Within optB88-vdW, In6AlGaSe6S2 (space group P1) (remark: doubtful: it includes the strain energy of another functional's geometry) is found to have an E_mix (ref. In3GaSe3S and In3AlSe3S, both Cm) of -0.528 meV per atom.